Calculated properties

## TiAlN2 (P-4m2)
PBE results
basal-plane resistivity scaling figure of merit (ρ_0λ): 9.676 10⁻¹⁶ Ω m²
out-of-plane (c-axis) ρλ product: 24.62 10⁻¹⁶ Ω m²

## AlB2-type MgB2
PBE results
basal-plane resistivity scaling figure of merit (ρ_0λ): 8.449 10⁻¹⁶ Ω m²
out-of-plane (c-axis) ρλ product: 10.60 10⁻¹⁶ Ω m²

## AgAuSn2 (P-3m1)
PBE results
basal-plane resistivity scaling figure of merit (ρ_0λ): 9.919 10⁻¹⁶ Ω m²
out-of-plane (c-axis) ρλ product: 14.63 10⁻¹⁶ Ω m²

## Al1 C1 O1 W1 (P3m1, trigonal), on the lattice of AlWCN
PBEsol results
basal-plane resistivity scaling figure of merit (ρ_0λ): 12.24 10⁻¹⁶ Ω m²
out-of-plane (c-axis) ρλ product: 25.47 10⁻¹⁶ Ω m²

## hexagonal NiS
PBE results
basal-plane resistivity scaling figure of merit (ρ_0λ): 15.26 10⁻¹⁶ Ω m²
out-of-plane (c-axis) ρλ product: 7.261 10⁻¹⁶ Ω m²

## L10 CoPt (P4/mmm), spins alternating (001) planes
PBE results
basal-plane resistivity scaling figure of merit (ρ_0λ): 7.717 10⁻¹⁶ Ω m²
out-of-plane (c-axis) ρλ product: 10.07 10⁻¹⁶ Ω m²
energy relative to the ferromagnetically initialized state: 34.08 meV per Co atom

## Rh1 Te2 (P-3m1, trigonal), on the lattice of NiTe2
PBE+D3(BJ) results
basal-plane resistivity scaling figure of merit (ρ_0λ): 9.545 10⁻¹⁶ Ω m²
out-of-plane (c-axis) ρλ product: 13.97 10⁻¹⁶ Ω m²

## alpha-Ti (P63/mmc, hexagonal)
PBEsol results
basal-plane resistivity scaling figure of merit (ρ_0λ): 12.39 10⁻¹⁶ Ω m²
out-of-plane (c-axis) ρλ product: 9.847 10⁻¹⁶ Ω m²

## hcp K
AM05 results
basal-plane resistivity scaling figure of merit (ρ_0λ): 19.98 10⁻¹⁶ Ω m²
out-of-plane (c-axis) ρλ product: 19.96 10⁻¹⁶ Ω m²
total energy with respect to the body-centered cubic phase: 26.52 meV atom⁻¹

## P2 Sc1 (P6/mmm, hexagonal)
PBEsol results
basal-plane resistivity scaling figure of merit (ρ_0λ): 6.342 10⁻¹⁶ Ω m²
out-of-plane (c-axis) ρλ product: 13.30 10⁻¹⁶ Ω m²

## hcp Mg (P63/mmc)
PBEsol results
basal-plane resistivity scaling figure of merit (ρ_0λ): 9.841 10⁻¹⁶ Ω m²
out-of-plane (c-axis) ρλ product: 8.910 10⁻¹⁶ Ω m²

## hcp Hf
PBEsol results
basal-plane resistivity scaling figure of merit (ρ_0λ): 15.12 10⁻¹⁶ Ω m²
out-of-plane (c-axis) ρλ product: 11.30 10⁻¹⁶ Ω m²

## Ni1 Ru1 Si4 (P4/mmm, tetragonal)
PBEsol results
basal-plane resistivity scaling figure of merit (ρ_0λ): 11.19 10⁻¹⁶ Ω m²
out-of-plane (c-axis) ρλ product: 19.22 10⁻¹⁶ Ω m²
Voigt-Reuss-Hill Poisson ratio ν_VRH: 0.374
speed of sound (longitudinal, polycrystalline): 6.534 km/s
transverse sound velocity v_t of the polycrystalline aggregate: 2.927 km/s
θ_D^el: 409.1 K

## N2 Nb1 V1 (P3m1, trigonal)
PBE results
basal-plane resistivity scaling figure of merit (ρ_0λ): 15.20 10⁻¹⁶ Ω m²
out-of-plane (c-axis) ρλ product: 15.77 10⁻¹⁶ Ω m²

## C2 Mo1 Si1 (R3m, rhombohedral)
PBEsol results
basal-plane resistivity scaling figure of merit (ρ_0λ): 15.20 10⁻¹⁶ Ω m²
out-of-plane (c-axis) ρλ product: 37.03 10⁻¹⁶ Ω m²

## Al1 C1 P1 W1 (P3m1, trigonal)
PBEsol results
basal-plane resistivity scaling figure of merit (ρ_0λ): 14.28 10⁻¹⁶ Ω m²
out-of-plane (c-axis) ρλ product: 5.165 10⁻¹⁶ Ω m²

## Si-II
LAK results
basal-plane resistivity scaling figure of merit (ρ_0λ): 6.782 10⁻¹⁶ Ω m²
out-of-plane (c-axis) ρλ product: 6.376 10⁻¹⁶ Ω m²

## Ba2 N1 (R-3m, rhombohedral), at 1 GPa
PBE results
basal-plane resistivity scaling figure of merit (ρ_0λ): 23.72 10⁻¹⁶ Ω m²
out-of-plane (c-axis) ρλ product: 88.13 10⁻¹⁶ Ω m²

## In (I4/mmm), at 2 GPa
WC results
basal-plane resistivity scaling figure of merit (ρ_0λ): 6.456 10⁻¹⁶ Ω m²
out-of-plane (c-axis) ρλ product: 7.388 10⁻¹⁶ Ω m²

## ZrTaC2 (P4/mmm)
PBEsol results
basal-plane resistivity scaling figure of merit (ρ_0λ): 10.18 10⁻¹⁶ Ω m²
out-of-plane (c-axis) ρλ product: 9.276 10⁻¹⁶ Ω m²

## C1 F1 La2 (R-3m, rhombohedral)
PBEsol results
basal-plane resistivity scaling figure of merit (ρ_0λ): 15.08 10⁻¹⁶ Ω m²
out-of-plane (c-axis) ρλ product: 18.72 10⁻¹⁶ Ω m²

## Ta3 Ti1 (R-3m, rhombohedral)
PBEsol results
basal-plane resistivity scaling figure of merit (ρ_0λ): 4.867 10⁻¹⁶ Ω m²
out-of-plane (c-axis) ρλ product: 4.918 10⁻¹⁶ Ω m²

## beta-Sn (I41/amd), at 3 GPa
r2SCAN results
basal-plane resistivity scaling figure of merit (ρ_0λ): 8.150 10⁻¹⁶ Ω m²
out-of-plane (c-axis) ρλ product: 9.108 10⁻¹⁶ Ω m²

## hcp Y (P63/mmc, hexagonal)
PBEsol results
basal-plane resistivity scaling figure of merit (ρ_0λ): 13.87 10⁻¹⁶ Ω m²
out-of-plane (c-axis) ρλ product: 6.198 10⁻¹⁶ Ω m²